DFT results

According to DFT-r2SCAN, a phosphorus-on-germanium substitution (site 2 of 5) in monoclinic Sn2Si3Ge5 (space group Cm, monoclinic) (1 of 15 replaced) has a lattice constant a of 7.112 Å, a cell parameter along the b axis of 4.082 Å, a c-axis length of 16.77 Å, an avg. dopant–NN distance (4 neighbors) of 2.479 Å and an atomic volume change ΔΩ/Ω_0 of -0.146 %.